| formula | system | method | remark | result |
|---|---|---|---|---|
| GaP (F-43m) at a substitutional Mg doping level of 3.9×10²⁰ cm⁻³ (Ga-site dopant fraction x = 1.56%) | regularly spaced neutral dopants, constrained to the pristine r2SCAN cell, no SO coupling | r²SCAN | not checked against measurements | hole–dopant coupling strength (RMS matrix element × cell volume, Δk = 0.50 Å⁻¹, 0.20 eV from the VBM) 33 eV Å³ |
| adsorbed TaF₄ on Al-terminated Al₃Ta(110) carrying 2.9 pre-adsorbed I per nm² | 1.4 nm² surface supercell | optB88-vdW//rev-vdW-DF2 | the same calculation in rev-vdW-DF2 missed its lab check on clean surfaces | adsorption energy ΔE_ads (exothermic negative) -3.21 eV; change in adsorbate binding energy from the clean surface (positive = weakened, negative = strengthened) -0.06 eV |
| ZB gallium arsenide | Pd_Ga center, charge -1, spin 1, about C3v symmetry, nucleus: As with 4 Ga at 2.45 to 2.47 Å, 6.18 Å from the atom with the most spin, mean of 6 alike | r2SCAN on HSE06 geometries | the ground state is unsure; sensitive to the k-mesh; the isotropic part lacks core polarization; in a test radical the isotropic part was over 25% off the all-electron value | ⁷⁵As isotropic hfcc 23.3 MHz; ⁷⁵As anisotropic hyperfine constant b (A∥ = a + 2b) 6.37 MHz |
| InGaZnO₄ quenched into the amorphous state at 3 K ps⁻¹ | O atom (bonded to 1 In, 1 Ga and 1 Zn; 3.33 Å from the defect) at interstitial H (charge -1; as H on metal; nearest metals In at 1.8 Å, Zn at 2.5 Å, Ga at 2.9 Å, In at 3.1 Å and Ga at 3.1 Å) | LAK on r2SCAN geometries | such values missed their lab check; a learned potential made the glass; usually not the lowest form at this charge; includes a lasting rearrangement of the glass | NQCC C_Q for ¹⁷O 4.78 MHz |
| gas-phase ion-pair formation e⁻ + V(NMe2) → V⁻ + NMe2⁺ (rearranged) + e⁻ | - | ωB97M-V//ωB97X-D3(BJ) | not checked against measurements | thermodynamic threshold energy at 0 K 8.08 eV |
| Ir(111)-(2×2) with 0.25 ML of O in fcc sites | surface Ir atom (bonded to 9 Ir, and to Cl and W of the adsorbate; 1.2 Å below the adsorbate-free surface's top heavy atom) beside reacted WOCl4 (split into Cl3OW (on Ir and O) and Cl (on Ir)), θ = 0.98 nm⁻² | r2SCAN on r2SCAN+rVV10 geometries | other products may be lower | ground-state Bader charge of Ir -0.05 e; Bader charge on core-ionised Ir, counting the hole's positive charge -0.19 e |
| GaP (F-43m) at a substitutional Tl doping level of 7.7×10²⁰ cm⁻³ (Ga-site dopant fraction x = 3.12%) | regularly spaced neutral dopants, constrained to the pristine r2SCAN cell, no SO coupling | TASK on r2SCAN geometries | not checked against measurements | computed energy gap of the pure host crystal 2.371 eV; computed HOMO–LUMO gap of the doped supercell over the sampled k-points 2.260 eV |
| Sc–O scission reaction between HCl and a water-solvated scandium silicate cluster (Sc(OH)₂(H₂O)-OSi(OH)₃) | via initial addition of the incoming ligand to the metal, 1 M etchant as a preformed complex, 3 added explicit waters | PBE0-D3(BJ)/SMD//B3LYP-D4 | this method missed its lab check; the metal has fewer neighbors than in many solids, so may react far more easily than its film; the metal may hold too few waters; ωB97M-V's barriers on metals are below measured ones; forms with a further bridge, which can be much lower, were left out | Δ‡G at 25 °C (greatest increase from the reactants or any preceding local minimum) 50.1 kJ mol⁻¹; base-10 logarithm of the per-bond Eyring rate in s⁻¹ at 25 °C and a pre-associated etchant concentration of 1 mol L⁻¹ 4.0 |
| Si0.5Ge0.5(100), with OH on each dimer's Si and H on its Ge, on alternate sides of the row | Hf atom (bonded to 4 N, and to O of the surface) of intact adsorbed Hf(NMe2)4, coverage 0.82 per nm² | HSE06 ΔSCF on r2SCAN+rVV10 geometries | its lab check passed, but had no case like this; one random arrangement of the alloy; its calibration, in a metal, may not carry over; at best metastable, as a reacted form is lower; less sure, as electrons probably drifted into a level that the hole pulls down; less sure for a transition metal in a compound | Hf 4f7/2 BE (vs. E_vac of the adsorbate-free surface, one-point calibration to experiment) 20.09 eV |
| corundum (alumina) | Ca_Al-Zr_Al pair, charge -1, spin 1/2, about C3 symmetry, nucleus: Ca with 6 O at 2.09 to 2.29 Å, part of the defect, 2.84 Å from the atom with the most spin | HSE06 | the isotropic part lacks core polarization | a_iso for calcium-43 -2.71 MHz; anisotropic ⁴³Ca hyperfine constant b (A∥ = a + 2b) -0.69 MHz |
| uncovered InAs (110) crystal face | etch step CH2F2(g) → CH2F (on 1 As) + F (on 1 In) (CH2F2 breaking its C-F bond), 1.57 nm² supercell | RPBE//r2SCAN+rVV10 | not checked against measurements | reactant adsorption energy (negative if bound) 0.06 eV; product energy relative to the separated reactants -0.25 eV |
| an O dangling bond (backed by two Hf) with Cl in place of the O near the interface of amorphous HfO2 on monolayer WS2 | 1.2 Å into the amorphous HfO2 from interface 1 | HSE06+D3(BJ) | one site in one model | net magnetic moment (spin only) in charge state 0 0.00 μ_B; length of the shortest bond formed by the Cl atom, with Hf, charge state 0 2.511 Å; IAO atomic charge of Cl for the defect in charge state 0 -0.33 e |
| CH2OH adsorbed on Ru(0001) precovered with 1.3 dmbd per nm² | 1.59 nm² cell, dmbd: 2,3-dimethylbutadiene | optB88-vdW//rev-vdW-DF2 | the same calculation in rev-vdW-DF2 missed its lab check on clean surfaces | formation energy referenced to gas-phase CH₄, H₂O and H₂ 0.88 eV |
| hexagonal boron nitride | O_N-Hᵢ pair, at the measured lattice, charge +1, spin 1/2, about Cs symmetry, nucleus: N with 3 B at 1.46 Å, 1.81 Å from the atom with the most spin | DD-PBE0 on HSE06 geometries | - | ¹⁴N isotropic hyperfine coupling constant 21.2 MHz; ¹⁴N anisotropic hyperfine constant b (A∥ = a + 2b) 9.10 MHz; ¹⁴N nuclear quadrupole coupling constant 0.88 MHz; spin-up minus spin-down electron count in the atom's Voronoi cell 0.164 electrons |
| cubic diamond (carbon) | Be_C center, charge -1, spin 1/2, about C3v symmetry, nucleus: C with 3 C at 1.50 to 1.53 Å and 1 Be at 1.63 Å, 2.72 Å from the atom with the most spin, mean of 3 alike | DD-PBE0 on HSE06 geometries | - | carbon-13 contact hyperfine coupling 10.5 MHz; anisotropic ¹³C HFC A_aniso (A∥ = A_iso + 2A_aniso) 5.79 MHz; spin-up minus spin-down electron count in the atom's Voronoi cell 0.042 electrons |
| α-cristobalite SiO₂(101) with 4.9 single Si-OH groups per nm² | etch step (*O)3Si(OH) + HF(g) + NH3(g) → (*O)2SiF(OH) + *OH + NH3(g) (HF breaking the Si-O back bond, with NH3 as the proton's relay), surface unit cell of 1.63 nm² | ωB97M-V//r2SCAN+rVV10 | r2SCAN+rVV10 missed its lab check on barriers; a barrierless path may exist; a higher saddle may lie on the way; other bonds change too; the saddle covers only a later part of the step | activation energy from the adsorbed state 1.02 eV |
| single adatom of Mo at a step of type A (square microfacet) on Re(0001) | - | transition-state theory on RPBE with r2SCAN+rVV10's prefactor | the same calculation in r2SCAN+rVV10 missed its lab check on barriers; the prefactor is assumed, and may be tenfold off | per-path rate constant for interlayer exchange down the step at 25 °C 1.8 s⁻¹; per-path rate constant for interlayer exchange down the step at 100 °C 510 s⁻¹; per-path rate constant for interlayer exchange down the step at 250 °C 330000 s⁻¹; per-path rate constant for interlayer exchange down the step at 400 °C 1.2e+07 s⁻¹ |
| MoF₅* → MoF₄* + F* on Si-terminated Mo₃Si(110) with 17.7 Si/nm² preadsorbed | 1.35 nm² surface supercell | r2SCAN+rVV10//rev-vdW-DF2 | the same calculation in rev-vdW-DF2 missed its lab check on clean surfaces' barriers; the barrier may be too high, as the path starts above the reactants' lowest state; the surface itself rearranges; the search may have missed a lower arrangement of the layer; the barrier may be too low, as DFT didn't follow the whole path | ETS − E(gas-phase reactant) -1.96 eV; change in apparent activation energy relative to the clean surface, both measured from the gas phase 0.93 eV |
| wurtzite gallium nitride | As_N-Mn_Ga pair, charge +1, spin 3/2, about Cs symmetry, nucleus: Ga with 4 N at 1.91 to 1.97 Å, 2.84 Å from the atom with the most spin, mean of 2 alike | PBEsol on HSE06 geometries | - | CQ(⁶⁹Ga) -14.8 MHz; spin-up minus spin-down electron count in the atom's Voronoi cell 0.008 electrons |
| transition state of the gas-phase abstraction Cu(Me-amd) + NH2 → Cu(CH3NC(CH2)NCH3) + NH3 | doublet path; Me-amd: N,N'-dimethylacetamidinate | ωB97X-D3(BJ) | - | breaking carbon–hydrogen bond distance 1.47 Å; C-H Mayer bond order (breaking bond) 0.54; length of the forming N–H bond 1.37 Å; Mayer bond index for the forming N-H bond 0.42 |
| OH-terminated m-HfO₂(001) (7.6 bridging OH nm⁻²) | N atom (in C11H24N3Zr; bonded to 2 C and Zr, and to Hf of the surface) of reacted ZrCp(NMe2)3 (turned into C11H24N3Zr (with H from the slab, on Hf and O)), θ = 0.95 nm⁻² | HSE06 ΔSCF on r2SCAN+rVV10 geometries | its lab check passed, but had no case like this; other products may be lower | N 1s BE (vs. E_vac of the adsorbate-free surface, one-point calibration to experiment) 403.05 eV |
| clean Ge(100)-p(2×2) with buckled dimers | reaction Zr(NMe2)4 → Zr(NMe2)3* + NMe2* (dissociative adsorption), surface cell area 1.28 nm² | r2SCAN+rVV10 | not checked against measurements | adsorption energy before reaction (negative if bound) -3.12 eV; reaction energy from separated reactants to product -2.74 eV; energy of reaction from isolated reactants to product, at the best site identified -2.90 eV |
| a single Pt adatom at an A step (with a square microfacet) of Hf(0001) | - | transition-state theory on PBEsol | the same calculation in r2SCAN+rVV10 missed its lab check on barriers; the prefactor is assumed, and may be tenfold off | per-path rate constant for interlayer exchange down the step at 25 °C 0.17 s⁻¹; per-path rate constant for interlayer exchange down the step at 100 °C 74 s⁻¹; per-path rate constant for interlayer exchange down the step at 250 °C 74000 s⁻¹; per-path rate constant for interlayer exchange down the step at 400 °C 3.4e+06 s⁻¹ |
| In atom dissolved interstitially in amorphous Y₂O₃ | EF = Eg/2 above the VBM | PBEsol on r2SCAN geometries | not checked against measurements; a learned potential made the glass | thermodynamically stable charge state 1 e |